Computed values

crystal & space group & system & functional & remark & result & measured \\
\hline
Os(0001) on Ta-ended Ta2N(0001) (ε-Fe2N structure) & - & - & r²SCAN+rVV10 & - & W$_{sep}$ 6.71 J/m^2; work of adhesion (limited to the metal's work of cohesion) 6.71 J/m^2; θ$_c$ 32.7 °; equilibrium interfacial distance d$_0$ 2.20 angstrom & - \\
P-4m2 InGaSb2(100) [zincblende (110)] on C2/c Y2SiO5(20-1) & - & - & r²SCAN+rVV10 with HSE06 band edges & - & valence band offset E$_v$(InGaSb$_2$) − E$_v$(Y$_2$SiO$_5$) 3.74 eV; conduction band offset E$_c$(InGaSb$_2$) − E$_c$(Y$_2$SiO$_5$) -2.71 eV & - \\
Fm-3m CoSi2(111) on I4/mmm Ca4P2O(001) & - & - & r²SCAN+rVV10 with HSE06 band edges & this method failed a lab check: a barrier's change between two metals on one substrate & E$_c$ − E$_F$ at the interface 0.732 eV; E$_F$ − E$_v$ at the interface 1.30 eV & - \\
SiO$_2$ (silicon dioxide) & P6$_1$, no. 169 & (10$\bar{1}$1) facet & r²SCAN & may be polar & surface energy 1.7 J/m^2 & SiO2 (quartz, P3121): surface energy 0.5 J/m² ((10-11) face, 77 K) \\
In0.1875Ga0.8125As/Al0.5Ga0.5As0.75Sb0.25 on GaAs(001) & - & - & HSE06 with spin–orbit coupling & - & conduction band offset E$_c$(Al$_{0.5}$Ga$_{0.5}$As$_{0.75}$Sb$_{0.25}$) − E$_c$(In$_{0.1875}$Ga$_{0.8125}$As) 0.482 eV; valence band offset E$_v$(In$_{0.1875}$Ga$_{0.8125}$As) − E$_v$(Al$_{0.5}$Ga$_{0.5}$As$_{0.75}$Sb$_{0.25}$) -0.0726 eV; calculated energy gap of In$_{0.1875}$Ga$_{0.8125}$As 1.03 eV; calculated energy gap of Al$_{0.5}$Ga$_{0.5}$As$_{0.75}$Sb$_{0.25}$ 1.44 eV & - \\
film of Ta (110) on β-gallia-structured Al$_2$O$_3$ (100) & - & - & r²SCAN+rVV10 & this method failed a lab check: a work of adhesion's change between two substrates & W$_{sep}$ 0.790 J/m^2; work of adhesion (limited to the metal's work of cohesion) 0.792 J/m^2; θ$_c$ 136 ° & - \\
Co (0001) [P6$_3$/mmc] on PbCl$_2$ (001) [Pnma] & - & - & r²SCAN+rVV10 & - & minimum interfacial distance 2.35 angstrom; interface dipole potential 1.13 eV & - \\
RhSi (100) [P2$_1$3] on Zr$_3$GeO$_8$ (101) [I$\bar{4}$2m] & - & - & r²SCAN+rVV10 & - & minimum interfacial distance 1.72 angstrom; interface dipole potential 1.23 eV & - \\
Sr$_3$Cd$_2$Sb$_2$F$_4$ & I4/mmm, no. 139 & - & r²SCAN+rVV10 & - & calculated band gap 1.4 eV & - \\
I4/mcm CuAl2(110) on Fm-3m K2Te(111) & - & - & r²SCAN+rVV10 with HSE06 band edges & this method failed a lab check: a barrier's change between two metals on one substrate & E$_c$ − E$_F$ at the interface 1.35 eV; E$_F$ − E$_v$ at the interface 1.43 eV & - \\
β-Al$_{0.25}$Ga$_{1.75}$O$_3$–β-Al$_{1.5}$In$_{0.5}$O$_3$ heterointerface, strained to β-Ga$_2$O$_3$ ($\bar{2}$01) & - & - & a dielectric-dependent hybrid with spin–orbit coupling & this method failed a lab check: barrier for holes & valence band offset E$_v$(β-Al$_{0.25}$Ga$_{1.75}$O$_3$) − E$_v$(β-Al$_{1.5}$In$_{0.5}$O$_3$) 0.0345 eV & - \\
CaMoO$_4$ (001) [I4$_1$/a]/HfZrO$_4$ (001) [P2$_1$] [ferroelectric hafnia (100)] junction & - & - & r²SCAN+rVV10 with HSE06 band edges & - & valence band offset E$_v$(CaMoO$_4$) − E$_v$(HfZrO$_4$) -0.618 eV; conduction band offset E$_c$(CaMoO$_4$) − E$_c$(HfZrO$_4$) -1.52 eV & - \\
film of Hf (0001) on Hf-terminated SrHfO$_3$ (010) & - & - & r²SCAN+rVV10 & - & equilibrium interfacial distance d$_0$ 1.45 angstrom & - \\
CaMoO$_4$ (001) [I4$_1$/a]/TaON (100) [P2$_1$/c] junction & - & - & r²SCAN+rVV10 with HSE06 band edges & - & valence band offset E$_v$(CaMoO$_4$) − E$_v$(TaON) -2.07 eV; conduction band offset E$_c$(CaMoO$_4$) − E$_c$(TaON) -0.324 eV & - \\
CdF$_2$ (110) [Fm$\bar{3}$m]/CuInS$_2$ (110) [I$\bar{4}$2d] junction & - & - & r²SCAN+rVV10 with HSE06 band edges & - & valence band offset E$_v$(CdF$_2$) − E$_v$(CuInS$_2$) -4.04 eV; conduction band offset E$_c$(CdF$_2$) − E$_c$(CuInS$_2$) -0.00444 eV & - \\
Pmc21 AlGaN2(100) [wurtzite (11-20)] on P63/mmc K3P(0001), fit 2 & - & - & r²SCAN+rVV10 with HSE06 band edges & - & valence band offset E$_v$(AlGaN$_2$) − E$_v$(K$_3$P) -1.90 eV; conduction band offset E$_c$(AlGaN$_2$) − E$_c$(K$_3$P) 1.61 eV & - \\